Calculated properties

InGaZnO<sub>4</sub> in a low-density amorphous state at 5.53 g/cm³, O atom (neighbours Ga at 1.84 Å (which has 4 O), Ga at 1.85 Å (4 O), Zn at 2.05 Å (5 O); 3.44 Å from the defect) at an O vacancy (charge 0; the missing O was bonded to 2 In and 1 Ga; nearest metals In at 1.5 Å, In at 2.0 Å, Ga at 2.9 Å, Ga at 3.2 Å and In at 3.2 Å); HSE06 ΔSCF on r2SCAN geometries (remark: not checked against measurements; a learned potential made the glass); core-level O 1s binding-energy shift (relative to its element's mean in the defect-free film) -0.08 eV
tantalum heminitride [No. 162], Li diffusing interstitially; RPBE on r2SCAN geometries (remark: not checked against measurements); migration barrier (within the (001) plane) 1.56 eV; migration barrier (in all three dimensions) 1.65 eV; solution energy at the highest saddle (against bulk Li) 5.65 eV
zinc monoselenide, F dopant on a Se site; r2SCAN with HSE06 band edges (remark: this method missed its lab check); highest stable charge 1 e; lowest stable charge -1 e
pseudomorphic Rh on Au(100); rev-vdW-DF2 (remark: the same calculation in r2SCAN+rVV10 missed its lab check on wetting); energy per atom to add monolayer 1 from the unstrained bulk metal (negative if it wets) 1.27 eV; energy per atom to add monolayer 2 from the unstrained bulk metal -0.11 eV; energy per atom to add monolayer 3 from the unstrained bulk metal 0.19 eV; change in surface energy from the first monolayer, against the bulk metal 2.39 J/m²; binding energy per atom of the first monolayer against free atoms (positive if bound) 4.84 eV; energy per atom to bury the first monolayer under the substrate's top layer -0.71 eV
Cu [Fm-3m], F-S pair (F on Cu's site and S on Cu's site), 108-site supercell, 2.91 Å apart, on lattice sites 2.53 Å apart, sharing no host neighbours; RPBE on rescaled r2SCAN geometries (remark: the same calculation in r2SCAN missed its lab check on indium's pairs in Cu and Ag); binding energy (positive if they attract) 0.388 eV
gas-phase reaction AlH2(iPr-amd) → AlH2 + iPr-amd, iPr-amd: N,N'-diisopropylacetamidinate; a collision-limit estimate on PBE0-D3(BJ) with Lindemann falloff (remark: not checked against measurements); log10 of an upper bound on the rate constant in s⁻¹ (300 °C, in 100 Pa of N2) -25.4
aqueous-phase H<sub>2</sub>O<sub>2</sub> oxidation of the SiH<sub>2</sub>(OH)-SiH<sub>2</sub>OH cluster model of Si at its Si-Si bond, reactants plus 3 explicit H2O, etchant conc. 1 M, multistep oxidative route; LC-ωPBE-D3(BJ)/SMD//B3LYP-D4 (remark: this method missed its lab check; the change with temperature is unreliable); log10 of the Eyring rate per bond in s⁻¹ (80 °C, 1 mol/L of etchant) -4.9
C⁻ production by DEA to gas-phase C<sub>2</sub>F with CF as the neutral fragment, parent molecule: fluoroethynyl radical; PBE0-D3(BJ)//ωB97X-D3(BJ) (remark: not checked against measurements); thermochemical threshold energy at 0 K 4.04 eV
reaction NbCp(CO)4* → NbCp(CO)3* + CO* on Si-terminated NbSi2(10-12); harmonic transition-state theory on rev-vdW-DF2 (remark: this method missed its lab check on barriers); log10 of the forward rate constant in s⁻¹ (200 °C) 9.6; log10 of the forward rate constant in s⁻¹ (300 °C) 10.2; log10 of the forward rate constant in s⁻¹ (400 °C) 10.7; log10 of the reaction probability per collision from the gas (300 °C) 0.0
aqueous [Zn(C2H4NO2)(H2O)4]⁺, octahedral, singlet, ligand bound by 1 O on N and 1 carbonyl O, protonated at amide N; ligand, in any protonation state: acetohydroxamate; B3LYP-D4/C-PCM with no outer waters; O-H bond length of the most positive H 0.971 Å; zero-point energy 431.5 kJ/mol; coordination number of Zn 6
conversion of HF and Ga(OH)<sub>2</sub>(SbH<sub>2</sub>)(H<sub>2</sub>O) to GaF(OH)<sub>2</sub>(H<sub>2</sub>O) and SbH<sub>3</sub> in an aqueous medium, un-ionized molecules at 1 M in pure water, without explicit solvation; ωB97M-V/SMD//B3LYP-D4 (remark: checked against only a few measurements; the continuum hydrates HF too weakly); Gibbs energy of reaction at 25 °C -41.0 kJ/mol; electronic energy of reaction -28.6 kJ/mol
hydroxylated (111)-oriented MgO slab with 13.1 bridged OH groups per nm², surface Mg atom (bonded to 6 O; 1.1 Å below the surface's top heavy atom; one of 12 alike); HSE06 ΔSCF on r2SCAN+rVV10 geometries; core-level Mg 2p3/2 binding-energy shift (relative to the substrate's own line) 0.15 eV
H interstitial in amorphous In-Ga-Zn-O (In:Ga:Zn = 1:3:2), mean value over the sites; HSE06 (relaxed in HSE06) (remark: a learned potential made the glass; probably too shallow; leaves out levels buried in the valence band, so may be too shallow); filled Kohn-Sham level of H relative to the conduction band minimum (charge -1) -2.30 eV
amorphous indium-gallium oxide (1:1 In:Ga), Ga atom (bonded to 4 O; 3.74 Å from the defect) at an O vacancy holding one H (charge +1; as H on metal; the missing O was bonded to 4 In; nearest metals In at 2.2 Å, In at 2.3 Å, In at 2.4 Å, In at 2.5 Å and In at 3.7 Å); r2SCAN (remark: such values missed their lab check; a learned potential made the glass); quadrupole coupling C_Q of ⁷¹Ga -9.4 MHz; field-gradient asymmetry η 0.51
gas-phase reaction PMe2(OtBu) → PMe2 + OtBu; PBE0-D3(BJ); P-O distance to the leaving ligand in the reactant 1.654 Å; total Wiberg-Mayer bond order to the leaving ligand 0.82; relaxed force constant of the bond that breaks 391 N/m; Bader charge on the leaving ligand in the reactant -0.76 e; electronic dissociation energy to unrelaxed fragments 357 kJ/mol
the gas-phase dissociation GaH2(SiMe3)⁺ → GaH(SiMe3) + H⁺; ωB97M-V//ωB97X-D3(BJ) (remark: not checked against measurements); dissociation energy at 0 K 8.79 eV
charge-compensated Ba-doped tetragonal HfO<sub>2</sub> (P42/nmc) with Ba on 3.12% of cation sites and vacancies on 1.56% of O sites, -2% biaxial strain relative to the polar phase's (001) plane, lowest-energy orientation for this phase, one Hf<sub>31</sub>BaO<sub>63</sub> SQS cell; LDA (remark: the same calculation in r2SCAN+rVV10 missed its lab check; the tetragonal cell is distorted, and is tetragonal only on average); mean static permittivity (at fixed strain) 29.1; static permittivity normal to the film (at fixed strain, with its fourfold axis in the film's plane) 27.4; lowest principal static permittivity (at fixed strain) 25.2; middle principal static permittivity (at fixed strain) 26.5; highest principal static permittivity (at fixed strain) 35.5
SiI on Si-terminated C54-TiSi<sub>2</sub>(111); rev-vdW-DF2; shortest bond from adsorbate Si to surface Si 2.37 Å; shortest bond from adsorbate Si to surface Ti 2.57 Å; Si-I bond length within the adsorbate 2.48 Å
*CH<sub>3</sub>N(C)CH<sub>2</sub>CN(CH<sub>3</sub>)CH<sub>3</sub> → *CH<sub>3</sub>N(C)CH<sub>2</sub>CN(CH<sub>2</sub>)CH<sub>3</sub> + *H over Ni(111); harmonic transition-state theory on optB88-vdW//rev-vdW-DF2 (remark: the same calculation in rev-vdW-DF2 missed its lab check on barriers); log10 of the forward rate constant in s⁻¹ (200 °C) 5.2; log10 of the forward rate constant in s⁻¹ (300 °C) 6.6; log10 of the forward rate constant in s⁻¹ (400 °C) 7.7; log10 of the backward rate constant in s⁻¹ (300 °C, per site at unit coverages) 5.5
Al<sub>2</sub>O<sub>3</sub> on (110) In<sub>0.5</sub>Ga<sub>0.5</sub>As, Al atom (bonded to 5 O at 1.76 to 2.00 Å; 5.4 Å into the amorphous Al2O3 from the interface) in a stack; PBEsol ΔSCF on HSE06 geometries (remark: atoms' shifts narrowly missed their lab check; one small model of the interface; the alloy is an ordered stand-in; the frozen core made Al's shifts 12% off in test molecules); core-level Al 2p binding-energy shift (relative to the mean line inside the amorphous Al2O3) -0.20 eV; initial-state part of the Al 2p shift (relative to the mean line inside the amorphous Al2O3) -0.22 eV; final-state (screening) part of the Al 2p shift (relative to the mean line inside the amorphous Al2O3) 0.02 eV
pristine TiN(100), ordered monolayer of the carboxylic acid C7H6O2 (R-COOH → RCOO* + ½ H2, R = phenyl), Γ = 3.74 molecules nm⁻², 1/cell; rev-vdW-DF2; mean number of bonds to the surface 2 per molecule; mean bond length from the molecule's O to the surface's Ti 2.07 Å
cation–anion codoped Pca2₁ ZrO<sub>2</sub> (Ga on 3.12% of cation sites, F on 1.56% of anion sites), 0 GPa, one Zr<sub>31</sub>GaO<sub>63</sub>F quasirandom supercell, spatially uniform +P to −P switching, cross-plane oxygen motion through Pbcm; r2SCAN+rVV10 (remark: this method missed its lab check; real films switch at far lower fields); intrinsic coercive field from the path's steepest slope (forward) 12.2 MV/cm; intrinsic coercive field from the path's steepest slope (backward) 12.2 MV/cm
an N vacancy near the interface of Si3N4 on the polar faces of Al0.25Ga0.75N, 1.2 Å into the amorphous Si3N4 from interface 1, the metal face, (0001), of Al0.25Ga0.75N against Si3N4, at a site bonded to 1 Ga + 2 Si; TASK (remark: one site in one model; shallow levels aren't counted); stable charge with the Fermi level at the VBM of Al0.25Ga0.75N 3 e; stable charge with the Fermi level at the CBM of Al0.25Ga0.75N -1 e
*AlHF → *AlH + *F over Mo(110); RPBE//rev-vdW-DF2; activation barrier from the adsorbed reactant 1.25 eV
reaction Ti(CH3)(Cp)* → Ti(CH3)* + (Cp)* on Si-terminated TiSi(210) (axes b < c < a); optB88-vdW//rev-vdW-DF2 (remark: this method puts whole depositions too far uphill); reaction energy (each species adsorbed separately) 1.44 eV
Al-site Ni at the [1-10] symmetric tilt Σ3 (111) grain boundary in CsCl-type NiAl, antisite coverage of 1 atom per 0.57 nm²; RPBE (remark: not checked against measurements); segregation energy from a substitutional site in bulk NiAl (negative if bound) (most stable site) -0.04 eV
the reaction SiClN(C(CH3)(NCH3))(CH3)* → SiN(C(CH3)(NCH3))(CH3)* + Cl* on Si-terminated IrSi(011) (axes b < a < c); RPBE//rev-vdW-DF2 (remark: the saddle has no imaginary mode on a rigid slab); activation barrier from the adsorbed reactant 0.52 eV
bare (0001) face of cobalt, MoCl5 adsorbed on a full inhibitor layer of acetic acid (bound by AcOH → C2H3O2* + ½ H2; 6.8 per nm²), less one molecule per cell,, slab cell with a surface area of 1.47 nm²; r2SCAN+rVV10 (remark: not checked against measurements; it binds more strongly between the inhibitors; the adsorbed precursor is ionized, so this holds only at about one per cell); molecular adsorption energy (negative if bound) -1.91 eV
SiO<sub>2</sub> (amorphous, dried, strained exposed Si, 1.4 free OH/nm²), reaction HfCl4 → HfCl3* + Cl* at a full inhibitor layer of aniline (bound by aniline → C6H6N* + H*; 1.4 per nm²), slab cell with a surface area of 1.45 nm²; HSE06-D3(BJ)//r2SCAN+rVV10 (remark: not checked against measurements; one patch of a glass that a learned potential made; the slab has a lower form); reaction energy (from the separated reactants to the adsorbed products) -0.67 eV
clean (010) face of orthorhombic NiSi (Pnma, shortest axis b), F atom (bonded to Si of the surface) of reacted SiF4 (split into F3Si (on Si) and F (on Si)), areal coverage of 0.89 per square nanometer; r2SCAN ΔSCF on r2SCAN+rVV10 geometries (remark: not checked against measurements; the thin slab distorts; the surface is metastable, as it has a lower form; other products may be lower); core-level F 1s binding-energy shift (relative to F bonded to Si in gaseous SiF4, after adding the adsorbate-free surface's work function) -4.78 eV; initial-state part of the F 1s shift (relative to F bonded to Si in gaseous SiF4, after adding the adsorbate-free surface's work function) -1.11 eV; final-state (screening) part of the F 1s shift (relative to F bonded to Si in gaseous SiF4, after adding the adsorbate-free surface's work function) -3.67 eV
B2 HfOs; r2SCAN + Boltzmann transport with electron-phonon scattering (remark: this method missed its lab check on Hall coefficients for a constant mean free path); ordinary weak-field Hall coefficient at 295 K (negative if electron-like) 18.6 ×10⁻¹⁰ m³/C; phonon-limited Hall mobility at 295 K 460 cm²/(V s)
organosilicate glass (SiCOH) with CH2 as a quarter of its bridges (modelled as Si32C16O48H32), reaction Si-O + HCl → Si-Cl + H-O of one molecule with one Si-O bond, at one 1.62 Å bond picked as typical, with the attacked Si bonded to 3 O and 1 C, and the leaving O to 2 Si at an angle of 142° to the bond; r2SCAN+rVV10 (remark: not checked against measurements; the glass is a bond-switching model); energy of the molecule beside the bond before it reacts (relative to the free gas and the empty glass) -0.24 eV